* zinc blende GaAs (F-43m, no. 216), Ga_As–N_As, charge -1, spin 1/2, about C1 symmetry, nucleus: As with 4 Ga at 2.46 to 2.51 Å, 3.88 Å from the atom with the most spin: DD-PBE0 on HSE06 geometries arsenic-75 quadrupolar coupling constant CQ 27.9 MHz, Voronoi spin population of the atom 0.058 electrons